{"formula": "rhombohedral Zr2Pd3Si", "sg": "R-3m", "xc": "N12", "calculated Eg [eV]": 0.00}
{"formula": "orthorhombic Mg5Y", "sg": "Cmmm", "case": "+1.2% [001]/[100] shear strain", "xc": "AM05", "calculated Eg [eV]": 0.00}
{"formula": "YSc2InN4", "sg": "Pmmm", "xc": "HSEsol", "calculated Eg [eV]": 1.64}
{"formula": "trigonal MoSeTe", "sg": "P3m1", "xc": "HSE03", "calculated Eg [eV]": 0.00}
{"formula": "tetragonal Ti4Pt4In2BiSb", "sg": "I-4", "case": "+3% strain applied along the [110] axis", "xc": "AM05", "calculated Eg [eV]": 0.60}
{"formula": "Zr3HfTi2Ge2Si", "sg": "Amm2", "xc": "LDA", "calculated Eg [eV]": 0.00}
{"formula": "orthorhombic SrMn2NAs", "sg": "Cmcm", "xc": "HSE06", "remark": "doubtful: it relaxed to a cell whose proportions differ from the given one's by over 8%", "calculated Eg [eV]": 1.76}
{"formula": "B2NP", "sg": "Pmn21", "xc": "HSE06", "calculated Eg [eV]": 1.22}